Calculations on rhombohedral Bi1 Br6 K2 Li1 (R3) with r2SCAN yield a θ_D from elastic constants of 117.7 K.
With PET-OMat-S (machine-learned potential), we obtain for rhombohedral Co3 Ir1 Sb4 Se3 Te1 (R3) a θ_D from elastic constants of 339.9 K.
With PBEsol, we obtain for orthorhombic Ge1 Pd1 Ti1 (Pnma) a θ_D from elastic constants of 412.4 K.
With HSE06, we obtain for TiAlC2 (P4/mmm) a θ_D from elastic constants of 821.1 K.